Simulation summary

| Crystal | System | Functional | Remark | Energy of the parent bulk crystal relative to the bulk monoclinic (P21/c) phase [meV per cation] |
|---|---|---|---|---|
| free-standing (110) slab of tetragonal (P42/nmc) Hf<sub>0.5</sub>Zr<sub>0.5</sub>O<sub>2</sub> with 6 cation layers | 3.6 x 3.6 x 5.2 Å reference cell for hkl, interleaved Hf and Zr planes, top and bottom surfaces each with 1 H<sub>2</sub>O adsorbed per 26 Å² cell | LDA on r²SCAN+rVV10 geometries | not checked against measurements | 84.7 |
| free-standing ZrO<sub>2</sub> slab (parent phase: polar orthorhombic Pca21, orientation: (001), cation layers: 2) | bulk polarization along c, both surfaces with 2 H<sub>2</sub>O adsorbed apiece per 27 Å² cell, surface polarity assigned as cleaved | LDA on r²SCAN+rVV10 geometries | not checked against measurements | 40.1 |
| a free-standing (111) film of 5 cation layers cut from non-polar orthorhombic (Pbcn) HfO2 | indexed on a 4.9 × 5.7 × 5.2 Å cell, in-plane lattice relaxed, with areas as cut, bare | one-shot HSE06 on r²SCAN+rVV10 orbitals and geometries | not checked against measurements | 65.4 |